With PBE, we obtain for CsSe2O6 (space group R-3m) (on the lattice of CsTe2O6) (remark: doubtful) an electronic DOS in a window of about ±0.4 eV centered on the Fermi energy of 0.248 states/eV per atom.
Calculations on monoclinic Nb3Hf3C2N4 (space group C2/m) (C2/m order with 33% unlike pairs) with optB88-vdW yield an electronic DOS in a window of about ±0.4 eV centered on the Fermi energy of 0.359 states/eV per atom and a relative energy vs. the C2/m ordering with 50% heteroatomic pairs of 3.355 meV per atom.
Calculations on trigonal TiW3S7Se (space group P3m1) with r2SCAN yield an electronic DOS in a window of about ±0.4 eV centered on the Fermi energy of 0.153 states/eV per atom.
Calculations on monoclinic Mo2WN3 (space group C2/m) (C2/m order with 50% unlike pairs) with LAK yield an electronic DOS in a window of about ±0.4 eV centered on the Fermi energy of 0.440 states/eV per atom.
Calculations on trigonal Ge2SbInTe5 (space group P3m1) (+1.2% biaxial strain in the (0001) plane) with PBEsol yield an electronic DOS in a window of about ±0.4 eV centered on the Fermi energy of 0.262 states/eV per atom.
With PBEsol, we obtain for hexagonal VHf4N3 (space group P63/mmc) an electronic DOS in a window of about ±0.4 eV centered on the Fermi energy of 0.536 states/eV per atom, a spin polarization near the Fermi level of 21.30 % and a largest atomic spin magnetic moment of 1.233 Bohr magnetons.
With PBEsol, we obtain for trigonal GeSiCSn (space group P3m1) (at 8 GPa) (remark: doubtful: the average over energy may be far from the value at the Fermi level itself, and can even change the other way) an electronic DOS in a window of about ±0.4 eV centered on the Fermi energy of 0.202 states/eV per atom.
With r2SCAN, we obtain for trigonal Ga6PAs3Sb2 (space group P3m1) (on the lattice of In6PAs3Sb2) an electronic DOS in a window of about ±0.4 eV centered on the Fermi energy of 0.431 states/eV per atom.